DFT results

- InGaZnO4 (amorphous, quench rate = 270 K/ps), In atom (bonded to 5 O; to 6 O without the defect; 2.79 Å from the defect) at interstitial H (charge +1; as a hydroxyl; nearest metals Ga at 2.4 Å, In at 2.6 Å, In at 2.8 Å, Zn at 2.9 Å and Ga at 3.1 Å): r2SCAN (remark: not checked against measurements; a learned potential made the glass; without the cell's charged background, about 0.2 eV higher per unit of positive charge; with the core hole its sign may differ) initial-state In 1s binding-energy shift (relative to its element's mean in the defect-free film) 0.05 eV, initial-state In 1s binding-energy shift (relative to the same atom without the defect) 0.21 eV
- a-InGaZnO (In:Ga:Zn = 2:1:1), In atom (bonded to 6 O; 3.13 Å from the defect) at interstitial H (charge +1; as a hydroxyl; nearest metals Ga at 2.5 Å, Zn at 2.6 Å, In at 2.7 Å, Zn at 2.8 Å and In at 3.0 Å): r2SCAN (remark: not checked against measurements; a learned potential made the glass; includes a lasting rearrangement of the glass; without the cell's charged background, about 0.2 eV higher per unit of positive charge; with the core hole its sign may differ) initial-state In 1s binding-energy shift (relative to its element's mean in the defect-free film) -0.28 eV, initial-state In 1s binding-energy shift (relative to the same atom without the defect) -0.06 eV